Relaxed structures from a DFT study of interstitial Au at the perfect screw dislocation in Si (Fd-3m)

They can include metastable forms and reference structures, such as a clean host or a free molecule. Learned potentials proposed many of the starting structures, and made any amorphous part.

The defect in the dipole's cell (AuSi576, charge -1), relaxed in r2SCAN:
577
Lattice="20.3435 -18.8596 1.9249 19.8426 18.8596 -1.9245 0 0 15.3992" pbc="T T T"
Si 28.89 9.815 -0.957
Si 13.284 8.967 -0.695
Si 26.656 9.074 -0.732
Si 13.279 6.611 -0.628
Si 15.505 9.772 -0.558
Si 24.413 13.01 -0.576
Si 17.763 5.876 -0.464
Si 24.434 5.932 -0.535
Si 19.981 6.684 -0.454
Si 19.974 9.039 -0.498
Si 22.195 9.845 -0.539
Si 15.504 12.129 -0.527
Si 22.19 12.203 -0.487
Si 17.722 12.933 -0.449
Si 17.791 3.522 -0.322
Si 17.698 15.288 -0.317
Si 19.91 16.105 -0.294
Si 13.572 -0.455 0.05
Si 15.736 0.363 -0.028
Si 39.044 0.383 0.019
Si 19.845 18.457 -0.042
Si 5.597 0.442 0.083
Si 24.651 -3.5 0.392
Si 13.507 -2.813 0.361
Si 5.485 2.787 0.36
Si 34.507 3.462 0.386
Si 26.873 -2.69 0.534
Si 32.282 2.635 0.506
Si 11.321 -3.701 0.645
Si 7.718 3.509 0.608
Si 11.307 -6.02 0.718
Si 7.712 5.884 0.703
Si 29.139 -6.671 0.841
Si 30.016 6.662 0.844
Si 30.02 9.023 0.919
Si 9.055 -6.686 1.043
Si 9.926 6.654 1.048
Si 9.926 9.019 0.967
Si 31.361 -5.922 1.16
Si 27.754 3.642 1.219
Si 27.769 5.976 1.165
Si 12.159 9.768 1.185
Si 25.545 9.852 1.237
Si 31.334 -3.548 1.251
Si 12.205 2.677 1.349
Si 14.41 5.843 1.341
Si 25.545 12.216 1.299
Si 6.765 -2.664 1.378
Si 16.632 6.646 1.435
Si 23.321 6.71 1.402
Si 16.627 9.002 1.383
Si 23.317 9.066 1.37
Si 18.847 9.806 1.426
Si 14.38 12.914 1.384
Si 4.546 -3.487 1.499
Si 33.56 -2.811 1.527
Si 25.561 2.798 1.523
Si 14.426 3.486 1.49
Si 21.102 5.905 1.478
Si 18.84 12.161 1.469
Si 21.057 12.968 1.46
Au 29.863 -0.555 1.594
Si 10.287 -0.549 1.604
Si 18.916 2.735 1.636
Si 21.127 3.55 1.612
Si 21.03 15.322 1.601
Si 33.395 -0.472 1.841
Si 23.374 -0.378 1.918
Si 35.646 0.349 1.921
Si 2.194 0.417 1.908
Si 12.406 0.353 1.883
Si 18.987 0.385 1.907
Si 25.551 0.45 1.855
Si 16.781 -0.432 1.956
Si 6.678 -0.339 2.029
Si 19.151 -16.124 2.184
Si 21.364 -15.307 2.204
Si 21.288 -3.537 2.211
Si 16.835 -2.785 2.187
Si 21.347 -12.952 2.334
Si 19.092 -6.701 2.339
Si 14.623 -3.591 2.291
Si 23.502 -2.722 2.258
Si 35.637 2.696 2.265
Si 4.36 3.577 2.285
Si 16.876 -12.225 2.373
Si 23.566 -12.147 2.408
Si 16.874 -9.865 2.424
Si 23.568 -9.789 2.441
Si 19.097 -9.058 2.381
Si 14.633 -5.946 2.42
Si 21.312 -5.893 2.35
Si 14.65 -13.03 2.463
Si 25.794 -6.624 2.512
Si 10.156 -2.773 2.512
Si 12.413 -9.093 2.622
Si 25.789 -8.98 2.576
Si 12.417 -6.744 2.63
Si 28.043 -3.477 2.574
Si 31.16 3.468 2.558
Si 28.029 -5.849 2.708
Si 8.813 2.868 2.655
Si 31.149 5.836 2.696
Si 8.712 0.562 2.932
Si 28.894 9.824 2.898
Si 7.936 -5.867 3.034
Si 11.06 5.85 3.04
Si 32.508 -6.739 3.094
Si 28.906 2.876 3.086
Si 26.662 6.707 3.145
Si 26.664 9.067 3.135
Si 7.948 -3.498 3.154
Si 30.219 -2.635 3.161
Si 11.061 3.483 3.181
Si 13.285 6.633 3.223
Si 13.28 8.995 3.154
Si 24.437 5.932 3.323
Si 19.97 9.034 3.35
Si 15.505 9.781 3.291
Si 22.191 9.839 3.308
Si 15.5 12.138 3.32
Si 24.409 13 3.261
Si 34.708 -3.591 3.44
Si 28.747 0.592 3.369
Si 17.756 5.869 3.382
Si 19.975 6.678 3.392
Si 22.187 12.196 3.359
Si 17.719 12.94 3.4
Si 36.921 -2.785 3.546
Si 3.396 -2.718 3.48
Si 15.564 2.697 3.471
Si 17.78 3.513 3.522
Si 24.453 3.578 3.451
Si 17.697 15.296 3.532
Si 22.244 2.767 3.557
Si 19.907 16.108 3.558
Si 3.243 -0.378 3.819
Si 26.681 -0.379 3.806
Si 36.856 -0.433 3.785
Si 15.606 0.356 3.83
Si 22.301 0.417 3.825
Si 39.068 0.384 3.833
Si 19.834 18.458 3.823
Si 13.381 -0.461 3.931
Si 20.109 -0.404 3.854
Si 5.408 0.438 3.898
Si 32.462 0.368 3.931
Si 22.493 -16.093 4.102
Si 18.017 -15.352 4.138
Si 17.956 -3.57 4.126
Si 20.167 -2.755 4.105
Si 24.639 -3.501 4.249
Si 13.492 -2.805 4.209
Si 5.473 2.796 4.209
Si 18.001 -12.994 4.277
Si 24.689 -12.928 4.336
Si 20.222 -12.184 4.267
Si 20.219 -9.826 4.309
Si 15.756 -6.729 4.332
Si 22.438 -6.663 4.301
Si 17.975 -5.926 4.257
Si 34.515 3.491 4.255
Si 13.535 -12.247 4.436
Si 15.756 -9.086 4.364
Si 22.442 -9.022 4.351
Si 24.662 -5.86 4.398
Si 26.863 -2.703 4.385
Si 32.294 2.692 4.411
Si 26.913 -12.146 4.506
Si 13.537 -9.893 4.501
Si 26.917 -9.79 4.518
Si 11.26 -3.527 4.458
Si 30.387 -0.516 4.521
Si 7.658 3.686 4.494
Si 11.266 -5.902 4.554
Si 7.672 6.005 4.568
Si 29.157 -6.675 4.689
Si 30.017 6.646 4.691
Si 29.147 -9.035 4.763
Si 9.932 9.028 4.816
Si 30.019 9.011 4.764
Si 9.051 -6.671 4.9
Si 9.925 6.669 4.892
Si 31.401 -5.975 4.991
Si 31.419 -3.635 5.048
Si 27.794 5.901 5.038
Si 12.161 9.782 5.049
Si 27.796 3.53 5.133
Si 25.532 9.869 5.08
Si 25.531 12.224 5.149
Si 6.773 -2.695 5.198
Si 12.213 2.648 5.226
Si 14.408 5.831 5.187
Si 16.627 9 5.23
Si 23.312 9.068 5.219
Si 14.387 12.916 5.242
Si 4.551 -3.503 5.336
Si 14.433 3.469 5.342
Si 21.095 5.907 5.326
Si 16.63 6.641 5.283
Si 23.312 6.711 5.251
Si 18.848 9.807 5.274
Si 18.844 12.164 5.314
Si 21.064 12.973 5.307
Si 33.613 -2.796 5.377
Si 25.57 2.785 5.382
Si 21.04 15.329 5.446
Si 8.69 0.532 5.453
Si 18.906 2.736 5.48
Si 21.117 3.552 5.458
Si 6.571 -0.371 5.732
Si 33.678 -0.444 5.728
Si 18.973 0.384 5.727
Si 25.626 0.443 5.723
Si 16.782 -0.436 5.755
Si 23.421 -0.378 5.782
Si 2.197 0.416 5.801
Si 35.84 0.366 5.781
Si 12.301 0.322 5.877
Si 19.158 -16.126 6.024
Si 21.371 -15.315 6.047
Si 16.828 -2.786 6.026
Si 14.617 -3.596 6.135
Si 21.289 -3.534 6.065
Si 23.504 -2.721 6.117
Si 35.676 2.706 6.11
Si 4.356 3.574 6.139
Si 21.352 -12.959 6.18
Si 16.882 -12.212 6.227
Si 19.099 -9.052 6.234
Si 19.093 -6.696 6.192
Si 21.313 -5.89 6.202
Si 14.66 -13.013 6.328
Si 23.572 -12.156 6.258
Si 16.878 -9.856 6.276
Si 23.568 -9.8 6.29
Si 14.632 -5.95 6.26
Si 12.406 -9.092 6.444
Si 25.796 -9.019 6.422
Si 12.408 -6.734 6.432
Si 25.792 -6.657 6.359
Si 28.015 -3.515 6.417
Si 8.821 2.755 6.361
Si 31.125 3.477 6.44
Si 28.02 -5.877 6.549
Si 10.165 -2.883 6.504
Si 31.135 5.846 6.56
Si 28.89 9.815 6.741
Si 10.267 -0.578 6.781
Si 7.918 -5.863 6.89
Si 30.271 -2.918 6.948
Si 30.433 -0.602 6.922
Si 11.043 5.845 6.882
Si 32.508 -6.721 6.972
Si 7.917 -3.498 7.031
Si 11.03 3.478 7.003
Si 26.645 6.733 6.959
Si 13.285 8.967 6.996
Si 26.654 9.081 6.964
Si 28.915 2.749 7.064
Si 13.28 6.611 7.066
Si 15.505 9.771 7.14
Si 24.411 13.014 7.119
Si 17.761 5.876 7.233
Si 24.431 5.931 7.167
Si 19.978 6.685 7.243
Si 19.972 9.041 7.2
Si 22.193 9.847 7.159
Si 15.508 12.127 7.17
Si 22.188 12.206 7.211
Si 34.726 -3.59 7.295
Si 3.414 -2.718 7.321
Si 15.579 2.704 7.328
Si 24.443 3.576 7.298
Si 17.725 12.932 7.25
Si 36.934 -2.785 7.407
Si 22.231 2.769 7.402
Si 17.789 3.522 7.375
Si 17.709 15.287 7.385
Si 19.917 16.105 7.407
Si 32.468 0.328 7.646
Si 13.57 -0.454 7.747
Si 3.37 -0.375 7.678
Si 20.067 -0.405 7.692
Si 26.666 -0.385 7.726
Si 36.902 -0.436 7.68
Si 15.734 0.363 7.668
Si 22.265 0.417 7.653
Si 39.081 0.389 7.707
Si 19.856 18.456 7.659
Si 5.595 0.442 7.78
Si 22.487 -16.091 7.96
Si 18.042 -15.337 7.985
Si 17.944 -3.566 7.974
Si 20.155 -2.755 7.952
Si 28.768 0.551 8.044
Si 18.015 -12.983 8.124
Si 20.232 -12.179 8.113
Si 22.44 -6.665 8.149
Si 17.966 -5.922 8.107
Si 24.645 -3.51 8.098
Si 13.506 -2.813 8.059
Si 5.484 2.785 8.058
Si 34.529 3.478 8.094
Si 24.69 -12.931 8.194
Si 20.225 -9.824 8.156
Si 15.751 -9.083 8.216
Si 22.445 -9.021 8.199
Si 15.747 -6.726 8.184
Si 24.663 -5.867 8.242
Si 26.866 -2.709 8.245
Si 32.312 2.658 8.226
Si 13.525 -12.231 8.29
Si 13.523 -9.866 8.349
Si 11.321 -3.701 8.343
Si 7.717 3.506 8.308
Si 26.906 -12.133 8.405
Si 26.912 -9.783 8.397
Si 11.307 -6.021 8.417
Si 7.711 5.88 8.403
Si 29.154 -6.682 8.54
Si 30.012 6.675 8.544
Si 29.149 -9.043 8.618
Si 30.02 9.032 8.62
Si 9.055 -6.685 8.741
Si 9.927 6.647 8.748
Si 9.928 9.009 8.669
Si 31.384 -5.952 8.875
Si 31.392 -3.597 8.949
Si 27.75 3.685 8.929
Si 27.76 6.007 8.865
Si 12.168 9.741 8.888
Si 25.539 9.865 8.93
Si 12.204 2.677 9.048
Si 14.409 5.842 9.039
Si 25.542 12.225 8.995
Si 6.763 -2.664 9.077
Si 16.631 6.644 9.134
Si 23.315 6.714 9.1
Si 16.626 9.001 9.083
Si 23.315 9.071 9.067
Si 18.846 9.806 9.126
Si 14.39 12.9 9.089
Si 4.543 -3.484 9.197
Si 33.605 -2.812 9.225
Si 25.564 2.795 9.225
Si 14.426 3.485 9.189
Si 21.097 5.909 9.177
Si 18.839 12.161 9.171
Si 21.056 12.969 9.161
Si 10.286 -0.549 9.303
Si 18.909 2.737 9.335
Si 21.118 3.553 9.311
Si 21.029 15.323 9.305
Si 33.572 -0.464 9.54
Si 23.334 -0.38 9.622
Si 2.201 0.416 9.609
Si 12.407 0.354 9.582
Si 18.974 0.386 9.607
Si 25.502 0.436 9.554
Si 35.768 0.361 9.62
Si 16.772 -0.432 9.655
Si 6.673 -0.339 9.728
Si 19.163 -16.12 9.88
Si 21.372 -15.304 9.901
Si 21.281 -3.54 9.91
Si 16.832 -2.785 9.886
Si 21.35 -12.95 10.032
Si 19.091 -6.7 10.038
Si 21.31 -5.894 10.049
Si 14.621 -3.59 9.99
Si 23.491 -2.723 9.957
Si 35.67 2.705 9.963
Si 4.36 3.575 9.985
Si 16.885 -12.217 10.074
Si 23.568 -12.148 10.108
Si 16.877 -9.86 10.123
Si 23.568 -9.791 10.14
Si 19.099 -9.056 10.081
Si 14.633 -5.944 10.12
Si 14.661 -13.02 10.167
Si 25.793 -6.631 10.212
Si 10.156 -2.772 10.21
Si 12.413 -9.089 10.322
Si 25.788 -8.986 10.276
Si 12.417 -6.741 10.329
Si 28.041 -3.502 10.275
Si 31.16 3.495 10.253
Si 28.031 -5.869 10.399
Si 8.812 2.866 10.355
Si 31.153 5.858 10.395
Si 28.777 0.576 10.52
Si 8.709 0.56 10.631
Si 28.892 9.834 10.597
Si 7.935 -5.865 10.732
Si 11.059 5.846 10.742
Si 32.524 -6.774 10.802
Si 28.91 2.885 10.774
Si 26.647 6.744 10.834
Si 26.655 9.093 10.831
Si 7.947 -3.496 10.853
Si 30.273 -2.821 10.857
Si 11.061 3.48 10.882
Si 13.286 6.623 10.927
Si 13.284 8.981 10.86
Si 24.433 5.939 11.019
Si 15.507 9.774 10.994
Si 22.191 9.841 11.008
Si 15.502 12.13 11.028
Si 24.409 13.001 10.963
Si 34.723 -3.605 11.143
Si 24.447 3.584 11.144
Si 17.755 5.869 11.083
Si 19.974 6.679 11.093
Si 19.97 9.034 11.05
Si 22.187 12.198 11.059
Si 17.719 12.937 11.105
Si 3.396 -2.719 11.182
Si 15.563 2.699 11.172
Si 17.778 3.513 11.223
Si 17.693 15.293 11.243
Si 36.932 -2.79 11.251
Si 22.237 2.773 11.254
Si 19.904 16.107 11.265
Si 26.759 -0.335 11.438
Si 3.24 -0.379 11.526
Si 36.899 -0.437 11.502
Si 15.605 0.357 11.533
Si 22.275 0.424 11.524
Si 32.555 0.369 11.537
Si 39.097 0.384 11.546
Si 19.832 18.456 11.544
Si 30.452 -0.588 11.645
Si 13.381 -0.46 11.632
Si 20.092 -0.402 11.554
Si 5.405 0.437 11.601
Si 22.494 -16.094 11.802
Si 18.04 -15.341 11.838
Si 17.954 -3.569 11.826
Si 20.164 -2.753 11.805
Si 24.643 -3.487 11.94
Si 13.493 -2.803 11.909
Si 5.471 2.795 11.911
Si 34.533 3.493 11.946
Si 18.012 -12.985 11.977
Si 24.688 -12.932 12.036
Si 20.231 -12.178 11.967
Si 20.224 -9.821 12.008
Si 15.758 -6.725 12.032
Si 22.442 -6.657 11.999
Si 17.976 -5.924 11.957
Si 13.542 -12.236 12.134
Si 15.759 -9.082 12.064
Si 22.446 -9.016 12.05
Si 24.665 -5.85 12.094
Si 26.863 -2.665 12.058
Si 32.315 2.689 12.076
Si 26.911 -12.153 12.206
Si 13.54 -9.884 12.201
Si 26.912 -9.798 12.218
Si 11.261 -3.524 12.158
Si 7.656 3.683 12.195
Si 11.267 -5.898 12.253
Si 7.67 6.002 12.269
Si 29.148 -6.691 12.389
Si 30.018 6.664 12.383
Si 29.141 -9.049 12.463
Si 9.929 9.024 12.52
Si 30.02 9.024 12.462
Si 9.051 -6.664 12.599
Si 9.922 6.666 12.594
Si 31.405 -6.038 12.7
Si 27.785 5.938 12.708
Si 31.415 -3.721 12.758
Si 27.781 3.585 12.769
Si 12.162 9.766 12.757
Si 25.531 9.872 12.786
Si 6.774 -2.695 12.899
Si 12.214 2.647 12.927
Si 14.409 5.829 12.892
Si 16.627 8.997 12.934
Si 23.311 9.07 12.919
Si 25.532 12.226 12.853
Si 14.38 12.91 12.945
Si 4.552 -3.502 13.038
Si 14.433 3.467 13.046
Si 21.095 5.909 13.027
Si 16.631 6.639 12.986
Si 23.312 6.714 12.95
Si 18.849 9.805 12.976
Si 18.845 12.162 13.018
Si 21.065 12.972 13.009
Si 33.596 -2.826 13.066
Si 25.571 2.799 13.068
Si 21.04 15.328 13.149
Si 8.691 0.531 13.153
Si 18.907 2.737 13.182
Si 21.116 3.555 13.159
Si 33.658 -0.472 13.399
Si 6.571 -0.372 13.434
Si 18.973 0.386 13.434
Si 25.642 0.452 13.355
Si 16.782 -0.434 13.459
Si 23.432 -0.368 13.453
Si 2.196 0.414 13.513
Si 35.823 0.354 13.475
Si 12.302 0.322 13.579
Si 19.166 -16.125 13.729
Si 21.377 -15.314 13.75
Si 16.829 -2.784 13.728
Si 14.619 -3.593 13.835
Si 21.294 -3.528 13.762
Si 23.509 -2.711 13.81
Si 35.671 2.696 13.809
Si 4.356 3.574 13.842
Si 21.354 -12.958 13.882
Si 16.887 -12.209 13.925
Si 19.103 -9.049 13.933
Si 19.097 -6.693 13.892
Si 21.316 -5.885 13.901
Si 14.666 -13.01 14.023
Si 23.573 -12.155 13.958
Si 16.881 -9.852 13.976
Si 23.567 -9.799 13.989
Si 14.634 -5.947 13.961
Si 12.409 -9.084 14.143
Si 25.793 -9.018 14.12
Si 12.41 -6.728 14.131
Si 25.787 -6.656 14.056
Si 27.998 -3.508 14.095
Si 30.375 -0.601 14.094
Si 8.821 2.754 14.061
Si 31.151 3.5 14.107
Si 28.01 -5.872 14.243
Si 10.166 -2.883 14.205
Si 31.144 5.864 14.246
Si 10.267 -0.578 14.482
Si 7.919 -5.862 14.592
Si 30.243 -2.887 14.581
Si 11.042 5.846 14.583
Si 32.506 -6.742 14.687
Si 7.918 -3.497 14.732
Si 28.917 2.847 14.669
Si 11.03 3.478 14.704
Si 26.651 6.725 14.661
Si 34.697 -3.595 15.002
Si 3.415 -2.719 15.024
Si 15.582 2.704 15.031
Si 24.448 3.579 14.991
Si 36.909 -2.787 15.11
Si 22.238 2.769 15.098
Si 32.331 0.307 15.246
Si 28.741 0.588 15.189
Si 22.293 0.418 15.345
Si 3.374 -0.376 15.383
Si 20.086 -0.401 15.392
Si 26.646 -0.37 15.375
Si 36.848 -0.439 15.399
Si 22.487 -16.092 15.664
Si 18.038 -15.341 15.685
Si 17.949 -3.563 15.674
Si 20.162 -2.752 15.652
Si 18.012 -12.987 15.825
Si 20.231 -12.18 15.814
Si 22.442 -6.661 15.849
Si 17.97 -5.919 15.807
Si 24.689 -12.931 15.896
Si 20.225 -9.824 15.856
Si 15.755 -9.079 15.915
Si 22.446 -9.018 15.899
Si 15.75 -6.722 15.884
Si 24.665 -5.861 15.941
Si 13.531 -12.221 15.984
Si 13.527 -9.859 16.047
Si 26.905 -12.131 16.105
Si 26.909 -9.781 16.095
Si 29.143 -9.035 16.315
